germanium oxide (GeO2) in No. 141, (001) surface, 9.1 Å film / DFT (PBE) / specific surface energy 1.8 J m-2